Calculated properties

Task: estimate the r²SCAN+rVV10 result for ScSeCl in Pmmn.
Answer: shortest Sc–Cl distance 2.50 angstrom and shortest Sc–Se distance 2.68 angstrom

Q: What does r²SCAN+rVV10 give for AgIrBr4 in C2/m?
A: The shortest Ir–Br distance is 2.50 angstrom and the shortest Ag–Br distance is 2.82 angstrom.